Task: estimate the r²SCAN result for V₂Cr₃Ru (R3̄m) (in the Ta₂Cr₃Ru lattice).
Answer: magnetic moment 0.27 μB/atom